Computed values

Within DD-PBE0 on HSE06 geometries, a ruthenium dopant on an aluminum site in alpha-Al2O3 (No. 167) (charge +1, spin 1, about C1 symmetry, nucleus: O with 3 Al at 1.86 to 2.02 Å and 1 Ru at 1.95 Å, 1.95 Å from the atom with the most spin) is found to have an isotropic ¹⁷O hyperfine coupling a of -2.88 MHz, an axial ¹⁷O hyperfine coupling b (A∥ = a + 2b) of 3.95 MHz and a net spin on the atom (in its Voronoi cell) of 0.075 electrons.
Within ωB97M-V//ωB97X-D3(BJ), the gas-phase dissociation Co(vtms)(CO)(NO)⁺ (rearranged) → Co(vtms)(CO) + NO⁺ (vtms: vinyltrimethylsilane) (remark: not checked against measurements; spin-contaminated) is found to have a dissociation energy at 0 K of 4.31 eV.
the solution-phase exchange [VO2(OH)2]⁻ + C6H8O7 ⇄ [VO(C6H5O7)(OH)(H2O)]⁻ + H2O (solvent: water) (ligand, in any protonation state: citrate) was studied in ωB97M-V/SMD//B3LYP-D4 with 12 explicit outer waters (remark: not checked against measurements, and ωB97M-V/SMD's mean absolute error on binding constants is 2.5 log units), where its log10 of the equilibrium constant at 25 °C equals 1.4 and its standard Gibbs energy of reaction at 25 °C equals -8.2 kJ/mol.
Within transition-state theory on PBEsol with r²SCAN+rVV10's prefactor, an isolated Cr adatom at the B-type step (triangular microfacet) on Ir(111) (remark: the same calculation in r2SCAN+rVV10 missed its lab check on barriers) is found to have a rate per path of hopping on the terrace (25 °C) of 2.3e+08 s⁻¹, a rate per path of hopping on the terrace (100 °C) of 1.5e+09 s⁻¹, a rate per path of hopping on the terrace (250 °C) of 1.2e+10 s⁻¹ and a rate per path of hopping on the terrace (400 °C) of 4e+10 s⁻¹.